| Compound | Space group | Functional | Result |
|---|---|---|---|
| LuNiPt2 | P4/mmm, no. 123 | r²SCAN+SOC | net magnetization 0.14 Bohr magnetons per atom |
| ordered W0.25Mo0.75O2 | Immm, no. 71 | r2SCAN meta-GGA | mean density of states in a window of roughly ±0.4 eV centred on E_F 0.290 states/eV per atom |
| 1T-TaTe2 | P-3m1, no. 164 | OFR2 | mean density of states in a window of roughly ±0.2 eV centred on E_F 0.612 states/eV per atom; average band velocity magnitude at E_F 4.871 10⁵ m/s |
| ordered Mo2.5W0.5Ru2 | P4/mmm, no. 123 | DFT-LDA | mean density of states in a window of roughly ±0.2 eV centred on E_F 1.291 states/eV per atom |